r²SCAN run on low-density amorphous structure of InGaZnO₄ at 5.24 grams per cubic centimetre, Ga atom (bonded to 4 O; 3.80 Å from the defect) at interstitial H (charge -1; as a hydroxyl; nearest metals Ga at 2.5 Å, In at 2.6 Å, In at 2.8 Å, In at 2.8 Å and In at 3.1 Å) (remark: such values missed their lab check; a learned potential made the glass; metals trap two of the electrons, and in HSE06 such forms are almost never as stable as charge +1) finished: gallium-71 quadrupolar coupling C_Q = -13.5 MHz, quadrupolar asymmetry parameter η_Q = 0.85
r²SCAN run on amorphous-phase Ga₂O₃, Ga atom (bonded to 4 O; 3.37 Å from the defect) at interstitial H (charge -1; as H on metal; nearest metals Ga at 1.5 Å, Ga at 2.9 Å, Ga at 2.9 Å, Ga at 3.0 Å and Ga at 3.0 Å) (remark: such values missed their lab check; a learned potential made the glass; usually not the lowest form at this charge; includes a lasting rearrangement of the glass) finished: gallium-71 quadrupolar coupling C_Q = -21.6 MHz, quadrupolar asymmetry parameter η_Q = 0.21